DFT results

ordered PbS₀.₇₅Se₀.₂₅ (#65) (biaxially strained by -1.5% in the (001) plane) was studied in PET-OMat-S (machine-learned potential), where its average volume per atom equals 27.3 A^3/atom. Within GGA-PBEsol, LaYB₆C₆ (#160) (biaxially strained by +1% in the (0001) plane) is found to have an average volume per atom of 9.8 A^3/atom. Within PET-MAD-S 1.6+D3(BJ) (machine-learned potential), In4GaAs5 (Imm2) is found to have an average volume per atom of 26.8 A^3/atom. YScO₃ (#161) was studied in MACE-MPA-0 (machine-learned potential), where its average volume per atom equals 13.2 A^3/atom.